Crystal	Space group	System	Functional	Result
Zr2HfSiC4	P3m1, trigonal	(11-20) surface plane, 5.2 Å film	HSE06	average nearest-neighbor distance 1.959 Å; slab thickness between the outermost nuclei 3.724 Å; minimum interatomic distance 1.695 Å
OsK2O2Cl4	I4/mmm, tetragonal	Te incorporated on the Cl sublattice, 1 in 16	r²SCAN	calculated maximum bandgap in the neighbourhood of the Fermi energy 0.960 eV; calculated electronic gap between occupied and empty levels 0.960 eV